With r2SCAN, we obtain for trigonal AlBO3 (aluminum orthoborate) (P-3m1) an energy of formation of -2.69 eV/atom.